Calculated properties

An Ag atom occupying a Zr lattice site in monoclinic zirconium dioxide (μ$_{tot}$(q = 0) = 1 μB, μ$_{tot}$(q = -1) = 0 μB) was studied in HSE06 (remark: one charge is never the lowest (negative U); the same atoms are lower as another defect; such energies were too low in their lab check), where its vertical transition energy for radiative electron capture, initial charge state 0 equals 2.72 eV.

A vanadium atom occupying an Al lattice site in rhombohedral perovskite LAO (μ$_{tot}$(q = 0) = 2 μB, μ$_{tot}$(q = -1) = 3 μB) was studied in HISS (remark: such values missed their lab check), where its vertical transition energy for radiative electron capture, initial charge state 0 equals 0.25 eV, its optical ionization energy (vertical) for electron detrapping from charge -1 equals 2.43 eV, its E$_{em}$^vert (h⁺ capture, initial q = -1) equals 3.73 eV and its vertical absorption energy for exciting a valence band electron to the defect at charge 0 equals 5.91 eV.

Within HSE06, Ca on Hf's site next to interstitial H in monoclinic HfO2 (P21/c) (net spin 1 μB at charge +2 and 0 μB at charge +1) (remark: the same atoms are lower as another defect; such energies were too low in their lab check) is found to have a vertical transition energy for radiative electron capture, initial charge state +2 of 4.18 eV.

Within HISS, N on O's site in hexagonal La2O3 (P-3m1) (net spin 0 μB at charge +1 and 1 μB at charge 0, in a metastable form at charge +1) (remark: one charge is never the lowest (negative U); a lower electronic state was found; such values missed their lab check) is found to have a vertical transition energy for radiative electron capture, initial charge state +1 of 4.47 eV.

Within r2SCAN, the Si-Al pair (Si$_{\mathrm{N}}$–Al$_{\mathrm{Si}}$) in β-silicon nitride (N site, CN = 3 (Si), d$_{avg}$ = 1.73 Å, M = 1 μB (q = +3), 0 μB (q = +2), metastable at q = +3) (remark: it has rearranged away from the named sites; one charge is never the lowest (negative U); one charge would lose its carrier to a band; such energies were too low in their lab check) is found to have a vertical transition energy for radiative electron capture, initial charge state +3 of 4.58 eV and a vertical absorption energy for exciting a valence band electron to the defect at charge +3 of 0.41 eV.

Within r2SCAN, Zn on Si's site next to interstitial F in diamond cubic Si (Fd-3m) (net spin 1 μB at charge 0 and 0 μB at charge -1) (remark: such energies were too low in their lab check) is found to have a vertical transition energy for radiative electron capture, initial charge state 0 of 0.39 eV and a vertical absorption energy for exciting a valence band electron to the defect at charge 0 of 0.38 eV.

A K atom occupying a Ga lattice site in beta-gallium(III) oxide (Ga site surrounded by 6 O atoms averaging 2.00 Å away, m$_{tot}$(q = -1) = 1 μB, m$_{tot}$(q = -2) = 0 μB) was studied in HSE06 (remark: one charge is never the lowest (negative U); such energies were too low in their lab check), where its vertical transition energy for radiative electron capture, initial charge state -1 equals 1.31 eV and its optical ionization energy (vertical) for electron detrapping from charge -2 equals 3.61 eV.

Within r2SCAN, the vacancy-Mg pair (Vac$_{\mathrm{In}}$–Mg$_{\mathrm{In}}$) in c-indium(III) oxide (at In sites with 6 O neighbors (average 2.18 Å) and 6 O neighbors (average 2.19 Å), spin moment 2 μB in the 0 charge state and 1 μB in the -1 charge state) (remark: the host also self-traps holes; such energies were too low in their lab check) is found to have an E$_{em}$^vert (h⁺ capture, initial q = -1) of 0.19 eV.

Rh on Mg's site in MgO (Fm-3m) (net spin 0 μB at charge +1 and 1 μB at charge 0) was studied in r2SCAN (remark: such energies were too low in their lab check), where its vertical transition energy for radiative electron capture, initial charge state +1 equals 1.09 eV, its optical ionization energy (vertical) for electron detrapping from charge 0 equals 4.11 eV, its E$_{em}$^vert (h⁺ capture, initial q = 0) equals 1.58 eV and its vertical absorption energy for exciting a valence band electron to the defect at charge +1 equals 4.61 eV.

Within DD-r²SCAN, Al on Zr's site in HfZrO4 (Pc) (net spin 2 μB at charge +1 and 1 μB at charge 0) (remark: the same atoms are lower as another defect; such values missed their lab check) is found to have a vertical transition energy for radiative electron capture, initial charge state +1 of 4.01 eV.

Within DD-r²SCAN, a Hg atom occupying an Al lattice site in sapphire (aluminum oxide) (μ$_{tot}$(q = +1) = 2 μB, μ$_{tot}$(q = 0) = 1 μB) (remark: such values missed their lab check) is found to have a vertical transition energy for radiative electron capture, initial charge state +1 of 6.55 eV, an optical ionization energy (vertical) for electron detrapping from charge 0 of 8.76 eV, an E$_{em}$^vert (h⁺ capture, initial q = 0) of 1.39 eV and a vertical absorption energy for exciting a valence band electron to the defect at charge +1 of 3.60 eV.